Pnma SrNbO3(101) on I4/mmm TiAl3(001)
functional: r2SCAN+rVV10
separation work: 2.60 J/m²
shortest film–substrate distance: 1.97 Å
contact potential difference Φ(film) − Φ(substrate): -2.30 eV